We ran MACE-MPA-0 (machine-learned potential) on Ag₄Cu₄Bi₃Sb in P4̄3m, No. 215 and found that its bulk modulus is 61 GPa.
When ScTiCu4In2 in P4/mmm is calculated with PET-OMat-S (machine-learned potential), the bulk modulus is 103 GPa.